DFT results

| Crystal | Space group | Case | Theory | Remark | Highest zone-center phonon frequency [cm⁻¹] |
|---|---|---|---|---|---|
| Sn2Hg3Se2Te3 | #44 | - | PET-OMAD-S (machine-learned potential) | without LO-TO splitting | 138 |
| cubic perovskite CsPbCl3 | - | (001) biaxial strain, ε = -1% | MACE-MPA-0 (machine-learned potential) | without LO-TO splitting | 122 |
| ordered NbW0.2Mo0.8 | #123 | - | PET-OMat-S (machine-learned potential) | without LO-TO splitting | 247 |
| NbWCo9Cu | R3m | - | PBEsol | without LO-TO splitting | 285 |